Computed values

According to r²SCAN+rVV10//rev-vdW-DF2, the reaction Mo((CH3)3CN)2(N(CH3)2)2(g) + 2 SiH4(g) → MoSi2(s) + 2 CH3C(CH2)CH3(g) + 2 CH3NCH2(g) + 6 H2(g) + N2(g) (remark: this method missed its lab check, putting depositions too far uphill) has an electronic reaction energy ΔE_r of 2.53 eV, a reaction free energy at 200 °C with each gas at 1 bar of -3.46 eV, a reaction free energy at 300 °C with each gas at 1 bar of -4.52 eV and a reaction free energy at 400 °C with each gas at 1 bar of -5.60 eV.
At the r²SCAN+rVV10 level, a surface O atom (bonded to 2 Ir, and to Ti of the adsorbate; 0.3 Å above the adsorbate-free surface's top heavy atom) beside reacted TiBr4 (split into Br3Ti (on Ir and O) and Br (on Ir)) on p(2×2)-O/Ir(111) (0.25 ML, fcc hollow) (areal coverage of 0.98 per square nanometer) (remark: other products may be lower) shows a minimum O–Ir bond length of 2.07 angstrom, a longest O-Ir bond distance of 2.14 angstrom and a substrate–adsorbate bond distance d(O–Ti) of 2.00 angstrom.
At the HSE06 on r²SCAN geometries level, a Zn atom (bonded to 4 O; 3.43 Å from the defect) at interstitial H (charge -1; as H on metal; nearest metals Ga at 1.6 Å, Ga at 2.5 Å, Zn at 2.7 Å, Ga at 2.8 Å and Zn at 3.0 Å) in amorphous Ga-Zn oxide (Ga:Zn = 1:1) (remark: such values missed their lab check; a learned potential made the glass; usually not the lowest form at this charge; includes a lasting rearrangement of the glass) shows a ⁶⁷Zn quadrupolar coupling constant C_Q of 22.2 MHz.
At the r²SCAN + harmonic transition-state theory level, an excess oxygen atom in a-Ti35Al15N50 (averaged over the simulated samples, no tunneling contribution) (remark: not checked against measurements; the glass itself settled at a saddle, which makes this unsure; one hop may have a higher saddle; a most stable site has a host atom moved to another place, and a lower one may have been missed; leaves out a cell with no converged saddle; for H in metallic glasses such barriers are mostly above the measured ones; a learned potential made the glass; may be off by several orders of magnitude) shows a common logarithm of the diffusion coefficient D (m² s⁻¹) at 25 °C of -61.3, a common logarithm of the diffusion coefficient D (m² s⁻¹) at 100 °C of -50.3 and a common logarithm of the diffusion coefficient D (m² s⁻¹) at 400 °C of -30.8.
At the r2SCAN meta-GGA level, a Ga atom (bonded to 4 O; 3.24 Å from the defect) at interstitial H (charge +1; as a hydroxyl; nearest metals Ga at 2.4 Å, Ga at 2.4 Å, Ga at 2.4 Å, Ga at 2.5 Å and Ga at 2.9 Å) in amorphous Ga-Zn oxide (Ga:Zn = 5:1) (remark: not checked against measurements; a learned potential made the glass; without the cell's charged background, about 0.2 eV higher per unit of positive charge; with the core hole its sign may differ) shows an initial-state ΔBE(Ga 1s) vs. the Ga mean in the defect-free film of 0.19 eV and an initial-state chemical shift of the Ga 1s XPS binding energy from the same atom's defect-free value of 0.17 eV.
At the r²SCAN+rVV10 level, TiO2 in the anatase structure with 1 Ti vacancy accompanying 4 Ti-site P per 16 formula units (lowest in energy of the arrangements tried, cell shape and volume relaxed, space group P1, parent anatase cell axes with a ≤ b) (remark: not checked against measurements) shows a lattice parameter a of 3.746 angstrom, a cell length b of 3.995 angstrom, a unit-cell edge length c of 9.599 angstrom, a V per formula unit of 35.91 Å^3 and a maximum deviation of the cell angles from 90° of 0.7 °.
According to r2SCAN meta-GGA, an O atom (bonded to 1 Ga and 3 Zn; 3.94 Å from the defect) at interstitial H (charge -1; as a hydroxyl; nearest metals Zn at 2.5 Å, Zn at 2.5 Å, Zn at 2.8 Å, Zn at 2.9 Å and Ga at 3.0 Å) in amorphous Ga-Zn-O with Ga:Zn = 1:5 (remark: such values missed their lab check; a learned potential made the glass; metals trap two of the electrons, and in HSE06 such forms are almost never as stable as charge +1; includes a lasting rearrangement of the glass) has a ¹⁷O C_Q of 2.44 MHz and a quadrupolar asymmetry parameter η_Q of 0.27.
At the PBEsol (partly with r²SCAN force constants) + T-matrix and Boltzmann transport level, an Y atom occupying a Ga lattice site in ZnInGaO4 (R3m) (ordered model, charge q = 0, n_def = 1×10²⁰ cm⁻³) (remark: the same calculation in r2SCAN missed its lab check; the real, disordered material conducts heat much less well) shows a mean phonon-defect scattering rate at 2 THz (force-constant perturbation only) of 4.6 ns⁻¹.
According to r²SCAN+rVV10, a gain peak (mostly the O-H stretch of hydrogen-bonded OH bonded to two Al and Ru; the higher in wavenumber of 2 such) in the infrared difference spectrum (after less before, reacting groups only, field normal to the surface, 20 cm-1 line width) of the step O-H* + Ru(EtCp)2 → O-Ru(EtCp)* + EtCpH on hydroxyl-covered (0001) face of alpha-Al2O3 with 15.3 bridged OH groups/nm² (cell covering 1.4 square nanometres) (remark: not checked against measurements; the product may have lower forms) has a ΔI_IR gained per cell (equal-height single line) of 6.9 km/mol.
According to PBE0-D3(BJ)/SMD//B3LYP-D4 with no outer waters, the aqueous conversion of [Au(C3H2O4)(OH)(H2O)] (square planar, singlet, ligand bound by 2 carboxyl O) to [Au(C3H3O4)(OH)2] (square planar, singlet, ligand bound by 2 carboxyl O, protonated at carboxyl O) (balanced by liquid water; ligand, in any protonation state: malonate) (remark: not checked against measurements) has a standard ΔG at 25 °C of 14.9 kJ/mol.
According to HSE06 ΔSCF on r²SCAN+rVV10 geometries, a C atom (in C2H3O2; bonded to 2 O and C) of reacted acetic acid (split into C2H3O2 (on Y) and H (on O)) on hydroxylated (111) surface of bixbyite-type Y2O3 with a bridging OH coverage of 3.1 nm⁻² (areal coverage of 0.52 per square nanometer) (remark: its lab check passed, but had no case like this; other products may be lower; less sure, as electrons probably drifted into a level that the hole pulls down) has a C 1s BE (vs. E_vac of the adsorbate-free surface, one-point calibration to experiment) of 293.07 eV.
According to r²SCAN on r²SCAN+rVV10 geometries, the reaction Se-Se + H2 → Se-H + H-Se of one molecule with one Se-Se bond in amorphous As2Se3 (at one 2.37 Å bond picked for a low transition state, with the attacked Se bonded to 1 Se and 1 As, and the leaving Se to 1 Se and 1 As at an angle of 86° to the bond) (remark: not checked against measurements; a learned potential made the glass) has an energy of the pre-reaction complex relative to the gas-phase molecule and the bare glass of 0.15 eV.
At the HSE06 ΔSCF on r²SCAN+rVV10 geometries level, a C atom (in CH3; bonded to 3 H, and to O of the surface; one of 2 alike) of reacted AlMe3 (split into CH3Al (on O), CH3 (on O) and CH3CuO (with CuO from the slab, with no bond to the surface)) on clean (111)-oriented Cu2O surface (areal coverage of 0.81 per square nanometer) (remark: its lab check passed, but had no case like this; another termination may be more stable; the surface is metastable, as it has a lower form; includes a rearrangement of the slab; other products may be lower; less sure, as electrons probably drifted into a level that the hole pulls down) shows a C 1s BE (vs. E_vac of the adsorbate-free surface, one-point calibration to experiment) of 291.30 eV.
At the r²SCAN+rVV10 on rev-vdW-DF2 geometries level, an ordered monolayer of the phosphonic acid C6H2F5O3P (R-PO(OH)2 → RPO3H* + ½ H2, R = pentafluorophenyl) on adsorbate-free Ta(110) surface (coverage 3.72 molecules nm⁻², 2 per surface cell) (remark: this kind of calculation missed its lab check; such changes were mostly too negative) shows a coating-induced work function change of -1.26 eV.
At the BEEF-vdW on rescaled rev-vdW-DF2 geometries level, substitutional Ti on one Si site 5.3 Å below the Si-terminated ZrSi2(021) surface (cell axes ordered c < a < b, Ti displaced from the lattice site after relaxation) (remark: the same calculation in rev-vdW-DF2 missed its lab check on pure metals) shows an E_sub (Ti replacing Si, solid Ti and Si as references) of 1.85 eV.
At the ωB97M-V/SMD//B3LYP-D4 level, the aqueous cleavage of the Si-H bond of Si-H at a corner of a ten-atom cage cut from silicon and capped with H, as on a (111) face (a cluster model of silicon) by water (helped by NH3) (3 additional explicit water molecules, 1 M etchant, associative mechanism) (remark: this method missed its lab check; the change with temperature is unreliable) shows a ΔG‡ at 80 °C (maximum rise in G from the reactants or any prior minimum) of 126.4 kJ/mol and a log₁₀(k_TST/s⁻¹) per bond (80 °C, [etchant] = 1 M) of -5.8.
According to LAK on r²SCAN geometries, a Zn atom (bonded to 4 O; 3.74 Å from the defect) at interstitial H (charge +1; as a hydroxyl; nearest metals Zn at 2.2 Å, Zn at 2.4 Å, Zn at 2.4 Å, Zn at 2.5 Å and Zn at 3.2 Å) in non-crystalline In–Ga–Zn oxide with [In]:[Ga]:[Zn] = 2:1:3 (remark: such values missed their lab check; a learned potential made the glass; includes a lasting rearrangement of the glass) has a ⁶⁷Zn quadrupolar coupling constant C_Q of 17.2 MHz.
According to r²SCAN+rVV10, polar orthorhombic (Pca21) ZrO2 with La on 6.25% of the cation sites and compensating vacancies on 1.56% of the O sites ((001) film at 0% biaxial strain, one quasi-random Zr30La2O63 cell, uniform polarization reversal through the tetragonal structure) (remark: not checked against measurements) has a polarization reversal barrier of 44.3 meV per formula unit, a reaction energy of polarization switching, E_final − E_initial, without dopant rearrangement of 39.1 meV per formula unit and a P_sp (half the switching charge along c) of 44.3 μC/cm2.
According to rev-vdW-DF2, SiH2Cl on the Ni-precovered (7.8 atoms nm⁻²), Ni/Si-terminated NiSi(111) surface (1.16 nm² of surface per periodic cell) (remark: this method missed its lab check on clean surfaces; an adsorbed state may be short-lived) has a formation energy taking SiH4(g), HCl(g) and H2(g) as reference states of -2.59 eV and a change in adsorption energy relative to the clean surface (positive = weaker binding) of -0.83 eV.
At the r²SCAN+rVV10 level, the reaction La-O + HBr → La-Br + H-O of one molecule with one La-O bond in vitreous LaAlO3 (avg. over 3 typical bond sites) (remark: this method missed its lab check on reaction energies; a learned potential made the glass; the search is unsure in glasses with a metal; at some sites the attacked bond doesn't fully break; at some sites it includes a lasting rearrangement of the glass) shows a product-state energy with the free molecule plus empty glass as the zero of energy (negative = more stable) of 0.49 eV.
At the r2SCAN meta-GGA level, an O atom occupying a S lattice site adjacent to a F atom occupying a S lattice site in molybdenite (MoS2) (P6_3/mmc) (2H polytype, at the measured lattice, charge +1, C3v symmetry, local vibrational mode: the 2nd highest of 3, 2-fold degenerate) shows a mode frequency (harmonic) of 515 cm^-1 and a harmonic LVM frequency with the defect's ¹⁶O replaced by ¹⁸O of 489 cm^-1.
According to r²SCAN on r²SCAN+rVV10 geometries, a surface O atom (bonded to Si, and to Hf of the adsorbate; 1.0 Å below the adsorbate-free surface's top heavy atom) beside reacted Hf(OiPr)4 (split into C9H21HfO3 (on O) and C3H7O (on Si)) on am-SiO2 with a surface concentration of 4.1 Si-CH3 moieties per nm² (areal coverage of 0.34 per square nanometer) (remark: one small patch, and a learned potential made the glass; other products may be lower) has a ground-state QTAIM charge of O of -1.49 e and a QTAIM charge of O in the presence of the core hole, including the hole's charge of -0.83 e.
According to harmonic transition-state theory on optB88-vdW//rev-vdW-DF2, the reaction of adsorbed cyclo[C(CH2)CHCHCHCH] with adsorbed O to adsorbed cyclo[C(CH)CHCHCHCH] and OH on Rh(100) (remark: the same calculation in rev-vdW-DF2 missed its lab check on barriers) has a log10 of the site-normalized forward rate constant in s⁻¹ at unit coverages, 200 °C of -1.9, a log10 of the site-normalized forward rate constant in s⁻¹ at unit coverages, 300 °C of 0.6, a log10 of the site-normalized forward rate constant in s⁻¹ at unit coverages, 400 °C of 2.4 and a log10 of the reverse rate coefficient in s⁻¹ per surface site at 300 °C, for unit coverages of the reacting species of 3.5.
At the r2SCAN meta-GGA level, a N atom occupying an O lattice site in C-type Dy2O3 shows a QTAIM charge of the N atom with the defect in the +4 charge state of 0.08 e.
At the DD-RSH-CAM level, Y on Ba's site in rhombohedral BaTiO3 (R3m) shows a nearest-neighbour distance d_NN of Y (neighbour: O), charge +1 of 2.25 angstrom, an yttrium displacement from the lattice site in the +1 charge state of 0.57 angstrom, a nearest-neighbour distance d_NN of Y (neighbour: O), charge 0 of 2.25 angstrom and an yttrium displacement from the lattice site in the 0 charge state of 0.58 angstrom.
According to r2SCAN meta-GGA, Bi at an Ta site in a-Ru37Ta37N26 (site-averaged) (remark: not checked against measurements; a learned potential made the glass; some hops differ from the host atom's; only 2 sites gave a value; sites were chosen for an easy hop of the host's atom) has a defect-pair binding energy with a neighbouring V_Ta (positive: attractive, negative: repulsive) of 0.32 eV and a vacancy-mechanism activation energy referenced to Ta self-diffusion, ΔE_m − E_b with E_b positive for attraction of -1.05 eV.
At the r²SCAN molecular dynamics level, one impact of a neutral 25 eV Kr atom on (2×1)-O phase on Mo(110), with half a monolayer of O in threefold hollow sites (vertical incidence, aimed 0.1 Å from the highest Mo, line passing 1.77 Å from an O at z = +1.1 Å and 1.78 Å from an O at z = +1.1 Å (z up from the top), slab 0 K) (remark: not checked against measurements; one trajectory, not a mean) shows a final kinetic energy of the scattered Kr atom of 3.21 eV, a retained energy fraction of reflected Kr of 12.9 %, a polar emission angle of reflected krypton, measured from the target normal of 35 ° and a lab-frame scattering angle of reflected Kr w.r.t. its incident direction of 145 °.
According to r²SCAN ΔSCF on r²SCAN+rVV10 geometries, a surface Ga atom (bonded to 3 As, and to O of the adsorbate; 0.6 Å below the adsorbate-free surface's top heavy atom) beside intact adsorbed MeOH on clean (110)-oriented In0.5Ga0.5As surface (areal coverage of 0.69 per square nanometer) (remark: its lab check passed, but had no case like this; the alloy is an ordered stand-in) has a Ga 2p3/2 CLS relative to the substrate component of 0.14 eV, an initial-state Ga 2p3/2 chemical shift referenced to the substrate signal of -0.18 eV and a screening component of the substrate-referenced gallium 2p3/2 binding-energy shift of 0.32 eV.
At the harmonic transition-state theory on optB88-vdW//rev-vdW-DF2 level, the surface reaction RuH(PF3)4_ads → Ru(PF3)4_ads + H_ads on RuAl(110), Al/Ru termination (remark: the same calculation in rev-vdW-DF2 missed its lab check on barriers; the barrier may be too low, as DFT didn't follow the whole path) shows a log10 of the forward rate coefficient in s⁻¹ at 200 °C of 10.6, a log10 of the forward rate coefficient in s⁻¹ at 300 °C of 11.0, a log10 of the forward rate coefficient in s⁻¹ at 400 °C of 11.3 and a log10 of the reverse rate coefficient in s⁻¹ per surface site at 300 °C, for unit coverages of the reacting species of 7.2.
At the r²SCAN+rVV10 level, the band of the antisymmetric stretch of H bonded to Ru and Si (mixed with the symmetric stretch of H bonded to Ru and Si; bend of SiH bonded to three Ru; one mode per cell) at the reacting site before the step Cl* + SiH3* → SiH3Cl (earlier: SiH3Cl dissociates at its bond to Cl) on bare ruthenium (0001) substrate (cell covering 1.0 square nanometres) (remark: not checked against measurements) shows an integrated IR absorption intensity per cell, polarised along the surface normal of 1.3 km/mol.
At the PBEsol on HSE06 geometries level, the Ca interstitial in Si-I (charge 0, spin 1, about C3v symmetry, nucleus: Si with 4 Si at 2.31 to 2.49 Å and 1 Ca at 2.56 Å, 2.56 Å from the atom with the most spin, mean of 3 alike) (remark: probably depends on the cell's size) shows a spin density integrated over the atom's Voronoi cell of 0.029 electrons.
At the DFT (PBEsol) level, Ca-Si co-doped wurtzite AlN with 16.7% Ca and 16.7% Si on the cation sites ((0001) film, 0% biaxial strain, Al32Ca8Si8N48 SQS cell, homogeneous polarization switching via the h-BN-like structure) (remark: not checked against measurements) shows a polarization reversal barrier of 438.3 meV per formula unit, a reaction energy of polarization switching, E_final − E_initial, without dopant rearrangement of -7.7 meV per formula unit and a P_sp (half the switching charge along c) of 126.6 μC/cm2.